DFT results

At the MACE-MPA-0 (machine-learned potential) level, C2MnPtV4 (space group Immm, orthorhombic) (remark: doubtful: the cell and its end members may not have kept one structure) shows an E$_{mix}$ (ref. V$_{5}$PtC$_{2}$ and Mn$_{5}$PtC$_{2}$, both Immm) of -1.681 meV/atom.

At the GGA-PBEsol level, Mn4VPtC2 (space group Immm) (remark: doubtful: the cell and its end members may not have kept one structure) shows an E$_{mix}$ (ref. V$_{5}$PtC$_{2}$ and Mn$_{5}$PtC$_{2}$, both Immm) of -61.23 meV/atom.